DFT results

With HSE06 on r2SCAN+rVV10 geometries, we obtain for layer-ordered Sc-substituted GaN (layered hexagonal, no buckling allowed, 50 cation% Sc in total, all in alternate basal planes) (no applied stress or strain, modeled with a Ga$_{24}$Sc$_{24}$N$_{48}$ cell) (remark: not checked against measurements) a ΔE relative to wurtzite of 106.9 meV per formula unit. Calculations on the fluorine–titanium neutral-atom pair in isolation (spin-polarized (unrestricted), lowest state found) with scalar-relativistic r2SCAN yield a total spin squared ⟨S²⟩ at an interatomic distance of 0.9 Å of 3.75, a total spin squared ⟨S²⟩ at an interatomic distance of 1 Å of 3.75, a total spin squared ⟨S²⟩ at an interatomic distance of 1.1 Å of 0.76, a total spin squared ⟨S²⟩ at an interatomic distance of 1.2 Å of 0.76, a total spin squared ⟨S²⟩ at an interatomic distance of 1.3 Å of 0.77 and a total spin squared ⟨S²⟩ at an interatomic distance of 1.4 Å of 3.75. Calculations on Zn on Si's site next to a vacancy of Si in diamond cubic Si [Fd-3m] (charge -1, spin 1/2, about Cs symmetry, nucleus: Zn with 6 Si at 2.72 to 2.78 Å, part of the defect, 2.78 Å from the atom with the most spin) with DFT-HSE06 (remark: the isotropic part lacks core polarization) yield a ⁶⁷Zn principal hyperfine coupling constant (smallest in magnitude) of -42.1 MHz, a ⁶⁷Zn principal hyperfine coupling constant (intermediate in magnitude) of -46.3 MHz and a ⁶⁷Zn HFC tensor eigenvalue of greatest magnitude of -48.4 MHz. Calculations on an O vacancy in a stack of monoclinic HfO2(010) between Mo(110) electrodes (9.6 Å from the electrode's outer plane at interface 2, in the monoclinic HfO2, at a site bonded to 3 Hf, 9.4×10¹³ per cm²) with LAK (remark: one site in one model) yield a defect charge state with E$_F$ aligned to the electrode Fermi level of 0.00 e and an electron transfer to the electrode from the defect (QTAIM/Bader), number of electrons of 0.01. With DFT-r2SCAN, we obtain for wurtzite-structure ZnO with 25% of its cation sites occupied by Be ((0001)-oriented film at -2% biaxial strain, single Zn$_{36}$Be$_{12}$O$_{48}$ special quasirandom structure, monodomain) (remark: not checked against measurements; linear only in small strains) an elastic stiffness C$_{11}$ of 253 GPa, an elastic stiffness C$_{12}$ of 140 GPa, an elastic stiffness C$_{13}$ of 114 GPa, an elastic stiffness C$_{33}$ of 269 GPa and an elastic stiffness C$_{44}$ of 46 GPa. With DFT-r2SCAN, we obtain for 3.0×10²¹ cm⁻³ N-doped SiC (polytype 4H, P63mc, C-site dopant fraction 6.25%) (neutral dopants periodically arranged on quasi-cubic sites (4 Si neighbors, symmetry 3m), undoped lattice constants from r2SCAN, SOC omitted) (remark: not checked against measurements; another form is close in energy, and other methods may prefer it) a number of free electrons per dopant atom of 1. With ωB97M-V//ωB97X-D3(BJ), we obtain for gaseous CH3CFCH3 (remark: not checked against measurements) an IP_ad of 6.97 eV. Calculations on a Ga atom (bonded to 4 O at 1.84 to 1.88 Å) in amorphous In-Ga-Zn-O (In:Ga:Zn = 1:4:1) (sample 1, generated by quenching, no defect introduced) with HSE06 on r2SCAN geometries (remark: such values missed their lab check; a learned potential made the glass) yield a C_Q(⁷¹Ga) of 8.8 MHz. With DFT-HSE06, we obtain for interstitial Cr in tetragonal PbTiO3 [P4mm] a nearest-neighbour distance d$_{NN}$ of Cr (neighbour: O), charge +6 of 1.73 angstrom, a nearest-neighbour distance d$_{NN}$ of Cr (neighbour: O), charge +3 of 1.89 angstrom, a nearest-neighbour distance d$_{NN}$ of Cr (neighbour: O), charge +2 of 1.93 angstrom, a nearest-neighbour distance d$_{NN}$ of Cr (neighbour: O), charge +1 of 1.95 angstrom and a nearest-neighbour distance d$_{NN}$ of Cr (neighbour: O), charge 0 of 1.95 angstrom. With DFT-r2SCAN, we obtain for wurtzite AlN with Zn on 12.5% of the cation sites and Ti on 12.5% of the cation sites (stress-free, one quasi-random Al36Zn6Ti6N48 cell) a c-axis longitudinal speed of sound under open-circuit conditions of 9.43 km/s. Calculations on gaseous TaBr2 with r2SCAN-D4//PBE0-D3(BJ) (remark: a ground state's spin is unsure) yield a broken-symmetry (BS) doublet energy referenced to the quartet of 17.9 kJ/mol. Calculations on Hf$_{In}$-V$_{O}$ in indium gallium zinc oxide [P2/m, monoclinic] (ordered cations, In site: 6 O, ⟨d⟩ = 2.19 Å, O site: 1 Ga + 3 In, ⟨d⟩ = 2.15 Å, M = 0 μB (q = +3) and 1 μB (q = +2)) with DFT-HSE06 (remark: one charge is never the lowest (negative U); the pair isn't bound at some charges; from an extrapolated curve; such values missed their lab check) yield a lattice relaxation energy in charge state +2, starting from the relaxed structure of charge state +3 of 0.78 eV and a Huang–Rhys S of the final charge state +2 after a vertical transition at the geometry of charge state +3 of 33. Calculations on a single fluorine solute atom on a substitutional site 3.8 Å below the (100) surface of iridium with RPBE on rescaled rev-vdW-DF2 geometries (remark: the same calculation in rev-vdW-DF2 missed its lab check on pure metals; the real surface reconstructs, unlike this one) yield a ΔE for host + HF(g) → host with F replacing one Ir + ½ H$_2$(g) + Ir(s) of 4.66 eV. With transition-state theory on CCSD(T)//PBE0-D3(BJ), we obtain for the gas-phase reaction YI3 + H2O → YI2(OH) + HI (remark: not checked against measurements; the saddle lies below the separated products; the reactants first form a complex; the barrier from the reactants' complex may be much higher) a log10 of the reaction frequency per molecule (s⁻¹) in 100 Pa of co-reactant at 200 °C of 4.3, a log10 of the reaction frequency per molecule (s⁻¹) in 100 Pa of co-reactant at 300 °C of 4.8 and a log10 of the reaction frequency per molecule (s⁻¹) in 100 Pa of co-reactant at 400 °C of 5.2. Calculations on Cr$_{Al}$ in In$_3$AlAs$_4$ [P$\bar{4}$3m, cubic] (alloy with an ordered atomic arrangement) with DD-RSH-CAM (remark: this method missed its lab check) yield a lower limit of the stable charge states of -1 e. Calculations on polar orthorhombic HfO$_2$ containing Si on 3.12% of cation sites and uncompensated V_O on 1.56% of O sites (zero stress, single Hf$_{31}$SiO$_{63}$ SQS, homogeneous polarization switching via the tetragonal phase) with r2SCAN+rVV10 (remark: not checked against measurements) yield an activation barrier for ferroelectric switching of 53.7 meV per formula unit, an energy of the switched state relative to the initial state, with the dopant sites unchanged of 13.8 meV per formula unit and a P$_{sp}$ (half the switching charge along c) of 50.3 μC/cm2. With DFT-r2SCAN, we obtain for As$_{P}$ in c-boron monophosphide (neutral charge state) an As displacement from the ideal lattice site of 0.00 angstrom. With r2SCAN on r2SCAN+rVV10 geometries, we obtain for a surface O atom (bonded to 3 Si; 3.7 Å below the adsorbate-free surface's top heavy atom) beside intact adsorbed TaCl5 on dried amorphous SiO2, with strained, exposed Si and 1.4 free OH per nm² (coverage 0.69 per nm²) (remark: one small patch, and a learned potential made the glass; the surface is metastable, as it has a lower form; at best metastable, as a reacted form is lower; a bond of the surface opens) a ground-state Bader charge of O of -1.67 e and a final-state Bader charge of O, including the core-hole charge of -0.99 e. Calculations on the reaction Si-N + HF → Si-F + H-N of one molecule with one Si-N bond in a-Si$_3$N$_4$ (molecular precursor state for attack at Si bonded to 4 N, leaving N bonded to 3 Si at 116° and 125° to the target bond, a single 1.78 Å bond selected for low TS energy) with r2SCAN+rVV10 (remark: a learned potential made the glass) yield a Bader charge on Si at the site of attack of 3.06 e, a Bader charge of the leaving nitrogen of -2.29 e, a net Bader charge on the reacting molecule's F of -0.81 e and an AIM charge on the hydrogen atom being transferred of 0.67 e. With DFT (LDA), we obtain for strontium-doped ZrO$_2$, antipolar orthorhombic phase (Pbca), 3.12% of cation sites doped, 1.56% of oxygen sites vacant as compensation (epitaxially strained to the (111) plane of the polar phase at +2% biaxial strain, in its own lowest-energy orientation, single Zr$_{31}$SrO$_{63}$ SQS) (remark: not checked against measurements) a ΔE relative to the polar Pca2_1 film of -1.6 meV per formula unit. With one-shot HSE06 on r2SCAN+rVV10 orbitals and geometries, we obtain for a freestanding HfO$_2$ membrane with (011) faces and 8 cation layers, derived from the polar oIII polymorph (Pca2_1) (polarization along c, 1 NH$_2$⁻ adsorbed on the positive surface and 1 H⁺ on the negative surface per 37 Å² cell) (remark: not checked against measurements) a surface energy per unit area (mean of both faces, relative to the crystal and free NH3 at 0 K) of 1.27 J/m2, an energy above the monoclinic bulk (space group P21/c), with NH$_3$ referenced to the free molecule at 0 K of 439.4 meV per cation and a ΔE$_{bulk}$ of the parent phase relative to the m-phase (P21/c) of 71.9 meV per cation. Calculations on the nitrogen–bromine neutral-atom pair in isolation (collision: head-on, energy: CM frame, electronic state: lowest found) with scalar-relativistic PBE0 (remark: not checked against measurements) yield a closest-approach distance at 1000 eV of 0.3986 angstrom and a closest-approach distance at 3000 eV of 0.2518 angstrom. With r2SCAN+rVV10//rev-vdW-DF2, we obtain for the reaction Ru(CH2CHCH2)(CH2CCH2)(cod)* → Ru(CH2CHCH2)(cod)* + CH2CCH2* on Ru(0001) (cod: 1,5-cyclooctadiene) (remark: the same calculation in rev-vdW-DF2 missed its lab check; a bond is so stretched that an adsorbate may be little more than its pieces; the barrier may be far too high, as the path may not begin at the reactant's lowest pose) a forward barrier E$_a$,fwd, referenced to the adsorbed reactant of 0.52 eV. Calculations on one Mn atom on free-standing monolayer 1H-MoTe2 with one Te vacancy in the upper face with rev-vdW-DF2 on r2SCAN+rVV10 geometries (remark: not checked against measurements; the path didn't fully converge; assumes that the spin changes freely; leaving the opening costs more) yield an out-of-plane diffusion barrier across the sheet from the top side, from the landing site of 1.38 eV and an E$_b$(bottom→top) through the sheet, referenced to the landing site of 1.38 eV.